Simulation summary

compound & space group & functional & remark & calculated band gap [eV] \\
\hline
CuCo5O8 & R-3m, No. 166 & hybrid DFT (HSE06) & - & 1.93 \\
HgIn4I2Cl2 & C2/m, No. 12 & hybrid DFT (HSE06) & - & 0.25 \\
Pb9TiO11 & P4, No. 75 & hybrid DFT (HSE06) & - & 2.41 \\
TbErCl6 & C2 & r2SCAN+rVV10 & 4f levels left out & 5.10 \\
Gd3In5O12 & Ia-3d, No. 230 & hybrid DFT (HSE06) & - & 3.40 \\
Ba2Am(BO3)2 & C2/m, No. 12 & hybrid DFT (HSE06) & - & 0.55 \\
Sr2La4Mg2RuO12 & I4/mmm, No. 139 & hybrid DFT (HSE06) & - & 0.00 \\
SrInSnH & P3m1, No. 156 & hybrid DFT (HSE06) & - & 0.78 \\
NaLiTiN2 & C2/m & DFT (r2SCAN) & - & 2.28 \\
La2AuAlSe5 & Cmc21 & hybrid DFT (HSE06) & - & 1.78 \\
CsLiIrF6 & P312, No. 149 & hybrid DFT (HSE06) & - & 2.19 \\
C8H12CuN6O4 & P-1, No. 2 & hybrid DFT (HSE06) & - & 3.52 \\